{"formula": "hydroxylated α-Al2O3(0001), with 15.3 bridging OH per nm²", "case": "C atom (in a molecule with no bond to the surface; bonded to 2 O and C) of intact adsorbed tBuCOOH, coverage 0.73 per nm²", "xc": "r2SCAN+rVV10", "shortest bond length C-O [Å]": 1.23, "longest bond length C-O [Å]": 1.32, "bond length C-C [Å]": 1.52, "height above the adsorbate-free surface's top heavy atom [Å]": 2.9}
{"formula": "F-terminated Si(100)-(2×1) (one F per dimer atom)", "case": "C atom (in CO2; bonded to 2 O, and to Si of the surface) of reacted CO2 (inserted into a surface Si-Si bond), coverage 0.85 × 10¹⁴ cm⁻²", "xc": "r2SCAN+rVV10", "remark": "other products may be lower", "shortest bond length C-O [Å]": 1.19, "longest bond length C-O [Å]": 1.37, "bond length C-Si (to the surface) [Å]": 1.92, "height above the adsorbate-free surface's top heavy atom [Å]": 0.0}
{"formula": "amorphous HfO2 with 6.7 F per nm²", "case": "C atom (bonded to 2 O and C) of intact adsorbed acetic acid, coverage 0.84 per nm²", "xc": "r2SCAN+rVV10", "remark": "one small patch, and a learned potential made the glass; the surface is metastable, as it has a lower form; at best metastable, as a reacted form is lower; a bond of the surface opens", "shortest bond length C-O [Å]": 1.24, "longest bond length C-O [Å]": 1.30, "bond length C-C [Å]": 1.48, "height above the adsorbate-free surface's top heavy atom [Å]": 0.4}
{"formula": "bare diamond(100), with symmetric dimers (2×1)", "case": "C atom (bonded to 2 O and C, and to C of the surface) of intact adsorbed acetic acid, coverage 0.99 per nm²", "xc": "r2SCAN+rVV10", "remark": "a lower magnetic state wasn't used; at best metastable, as a reacted form is lower", "shortest bond length C-O [Å]": 1.38, "longest bond length C-O [Å]": 1.49, "bond length C-C [Å]": 1.51, "bond length C-C (to the surface) [Å]": 1.59, "height above the adsorbate-free surface's top heavy atom [Å]": 1.7}
{"formula": "adsorbate-free Ta (110) facet", "case": "C atom (bonded to 2 O and C, and to Ta of the surface) of intact adsorbed acetic acid, coverage 0.81 × 10¹⁴ cm⁻²", "xc": "r2SCAN+rVV10", "remark": "at best metastable, as a reacted form is lower", "shortest bond length C-O [Å]": 1.43, "longest bond length C-O [Å]": 1.48, "bond length C-C [Å]": 1.50, "bond length C-Ta (to the surface) [Å]": 2.24, "height above the adsorbate-free surface's top heavy atom [Å]": 1.9}